Task: estimate the TPSS result for Ra2TeH2 [I4/mmm] (remark: doubtful: it includes the strain energy of another functional's geometry).
Answer: formation energy -1.01 eV atom⁻¹

Task: estimate the HSE06 result for P4Sn3 [R-3m] (remark: doubtful: it includes the strain energy of another functional's geometry).
Answer: formation energy 0.07 eV atom⁻¹

Q: What does r2SCAN+SOC give for Ca5GaZn4 [P4/mmm] (remark: doubtful: it includes the strain energy of another functional's geometry)?
A: The formation energy is -0.28 eV atom⁻¹.

Task: estimate the rev-vdW-DF2 result for AgGaP2S5Se [P1].
Answer: formation energy -0.36 eV atom⁻¹

Task: estimate the r2SCAN+D3(BJ) result for benitoite-type BaO9Si4.
Answer: formation energy -3.14 eV atom⁻¹

Task: estimate the LDA result for Ge9Pd25 [P-3] (remark: doubtful: it includes the strain energy of another functional's geometry).
Answer: formation energy -0.44 eV atom⁻¹

Q: What does LDA give for Nb2S10TaV [Pm] (remark: doubtful: it includes the strain energy of another functional's geometry)?
A: The formation energy is -0.69 eV atom⁻¹.

Q: What does PBEsol give for CuPdV3 [I4mm]?
A: The formation energy is -0.12 eV atom⁻¹.

Task: estimate the MACE-MPA-0 (machine-learned potential) result for NaSi3Ge3 [Cmc21] (remark: doubtful: it relaxed to a cell whose proportions differ from the given one's by over 8%).
Answer: formation energy 0.01 eV atom⁻¹

Q: What does LAK give for Zr2NbTi3Ge2Si [Amm2] (remark: doubtful: it includes the strain energy of another functional's geometry)?
A: The formation energy is -0.75 eV atom⁻¹.

Q: What does LDA give for AlC2Ta2Zr3 [P3m1] (remark: doubtful: it includes the strain energy of another functional's geometry)?
A: The formation energy is -0.51 eV atom⁻¹.

Q: What does MACE-MPA-0 (machine-learned potential) give for InLa3Mg2 [P4/mmm]?
A: The formation energy is -0.25 eV atom⁻¹.

Q: What does PBEsol give for F6FrMnRb [F-43m]?
A: The formation energy is -2.70 eV atom⁻¹.

Task: estimate the MACE-MPA-0 (machine-learned potential) result for AuC2Nb4Si [P-6m2].
Answer: formation energy -0.51 eV atom⁻¹

Task: estimate the r2SCAN+rVV10 result for CoNi2Sb [P4/mmm].
Answer: formation energy 0.02 eV atom⁻¹

Task: estimate the PBEsol result for CuLa2Pd [Amm2].
Answer: formation energy -0.44 eV atom⁻¹

Task: estimate the r²SCAN result for Sr3SiCl2 [Immm].
Answer: formation energy -1.64 eV atom⁻¹

Q: What does mBEEF give for Sc6AsS5 [C2/m] (remark: doubtful: it includes the strain energy of another functional's geometry)?
A: The formation energy is -1.91 eV atom⁻¹.

Q: What does LDA give for IrNi2Sc4 [R-3m] (remark: doubtful: it includes the strain energy of another functional's geometry)?
A: The formation energy is -0.58 eV atom⁻¹.

Q: What does SevenNet-l3i5 (machine-learned potential) give for ordered Ba0.5Sr1.5Pt4GeSb3 [Fmm2]?
A: The formation energy is -0.79 eV atom⁻¹.

Q: What does MACE-MPA-0 (machine-learned potential) give for LaO2 [Amm2]?
A: The formation energy is -3.03 eV atom⁻¹.

Q: What does r2SCAN+SOC give for Cs2Cd2SnTe4 [C2/m] (remark: doubtful: it includes the strain energy of another functional's geometry)?
A: The formation energy is -0.79 eV atom⁻¹.

Q: What does HSE06 give for AgCa2Ga3Ge4 [P-4m2]?
A: The formation energy is -0.25 eV atom⁻¹.

Task: estimate the HSE06 result for La4Sc [I4/mmm] (remark: doubtful: it includes the strain energy of another functional's geometry).
Answer: formation energy 0.04 eV atom⁻¹

Q: What does r²SCAN give for CaNiAl [Pbcm]?
A: The formation energy is -0.39 eV atom⁻¹.

Q: What does mBEEF give for MgY4Te5 [I4/m] (remark: doubtful: it includes the strain energy of another functional's geometry)?
A: The formation energy is -1.30 eV atom⁻¹.

Task: estimate the LDA result for Ir2NP3 [P21].
Answer: formation energy -0.51 eV atom⁻¹

Task: estimate the SevenNet-0 (machine-learned potential) result for Au2In6Sn [P-3m1].
Answer: formation energy -0.16 eV atom⁻¹

Q: What does r2SCAN+rVV10 give for CuMg4Rh3 [I4/mmm] (remark: doubtful: it includes the strain energy of another functional's geometry)?
A: The formation energy is -0.39 eV atom⁻¹.

Task: estimate the GAM result for MnFe4Co [P3m1] (remark: doubtful: it includes the strain energy of another functional's geometry).
Answer: formation energy 0.65 eV atom⁻¹

Task: estimate the rev-vdW-DF2 result for BiCa2F2SbSe4 [Imma].
Answer: formation energy -1.76 eV atom⁻¹

Q: What does rev-vdW-DF2 give for HfZrTa2Si2 [I4mm] (remark: doubtful: it includes the strain energy of another functional's geometry)?
A: The formation energy is -0.68 eV atom⁻¹.